DFT results

With rVV10, we obtain for triclinic C8H6BrN (P-1, no. 2) a formation energy per atom of -0.06 eV atom⁻¹. Calculations on zircon-type LuCrO4 (moments aligned ferromagnetically) with optPBE-vdW (remark: doubtful: it includes the strain energy of another functional's geometry) yield a formation energy per atom of -2.82 eV atom⁻¹. Calculations on rhombohedral Cs2Pb2AsP (R3m, no. 160) with DFT-PBEsol yield a formation energy per atom of -0.30 eV atom⁻¹. With DFT (LDA), we obtain for tetragonal Ti2Ni4SnGa (P4/mmm, no. 123) a formation energy per atom of -0.37 eV atom⁻¹. Calculations on Ca2TaCo4Si3 (P-4m2) with DFT-PBEsol yield a formation energy per atom of -0.50 eV atom⁻¹. In experiments on MoC (phase not stated), the formation enthalpy is -2 kcal/mol (298 K). With MACE-MPA-0 (machine-learned potential), we obtain for cubic MoC (molybdenum monocarbide) (F-43m, no. 216) a formation energy per atom of 0.40 eV atom⁻¹. With OFR2, we obtain for trigonal AsAl3N2P2 (P3m1, no. 156) a formation energy per atom of -0.50 eV atom⁻¹. Calculations on Ta2Si2CGe3 (Cmm2) with DFT-r2SCAN yield a formation energy per atom of 0.34 eV atom⁻¹. Calculations on Tl2CuAuI6 (I4/mmm) with PET-OMAD-S (machine-learned potential) yield a formation energy per atom of -0.37 eV atom⁻¹. With rev-vdW-DF2, we obtain for rhombohedral Hf3Te4 (R-3m, no. 166) a formation energy per atom of -0.49 eV atom⁻¹. Calculations on CsSbF4 (C2) with SevenNet-0 (machine-learned potential) yield a formation energy per atom of -2.55 eV atom⁻¹. Calculations on C16H10CdN4O2 (P-1) with DFT (LDA) (remark: doubtful: it includes the strain energy of another functional's geometry) yield a formation energy per atom of -0.18 eV atom⁻¹. Calculations on orthorhombic PbHg2Zn3Se6 (Pmm2, no. 25) with WC (remark: doubtful: it includes the strain energy of another functional's geometry) yield a formation energy per atom of -0.39 eV atom⁻¹. With PET-OMat-S (machine-learned potential), we obtain for orthorhombic Sm2FeGe4 (Amm2, no. 38) a formation energy per atom of -0.60 eV atom⁻¹. With MS-PBEl, we obtain for tetragonal Lu3Rh2Pt (P4/mmm, no. 123) a formation energy per atom of -1.05 eV atom⁻¹. With r2SCAN+rVV10, we obtain for BaZn2 (Imma) a formation energy per atom of -0.20 eV atom⁻¹. With PET-OMat-S (machine-learned potential), we obtain for V4PbC2As (P-6m2) a formation energy per atom of -0.39 eV atom⁻¹. With RPA@r2SCAN, we obtain for TaRhAuZn (I-4m2) a formation energy per atom of -0.22 eV atom⁻¹. With optB88-vdW, we obtain for monoclinic LaBiO4 (C2/c, no. 15) (remark: doubtful: it includes the strain energy of another functional's geometry) a formation energy per atom of -2.13 eV atom⁻¹. Calculations on monoclinic InBiSe2 (C2/c, no. 15) with WC (remark: doubtful: it includes the strain energy of another functional's geometry) yield a formation energy per atom of -0.33 eV atom⁻¹. With DFT-HSE06, we obtain for trigonal MgBeZn2Te4 (P3m1, no. 156) a formation energy per atom of -0.64 eV atom⁻¹. With optB88-vdW, we obtain for triclinic Ag3AuZn2O8 (P-1, no. 2) (remark: doubtful: it includes the strain energy of another functional's geometry) a formation energy per atom of -0.67 eV atom⁻¹. Calculations on SrZrTeO6 (P312) with DFT (LDA) (remark: doubtful: it includes the strain energy of another functional's geometry) yield a formation energy per atom of -2.60 eV atom⁻¹. With rev-vdW-DF2, we obtain for TaPt4S6Se4 (P3m1) a formation energy per atom of -0.52 eV atom⁻¹.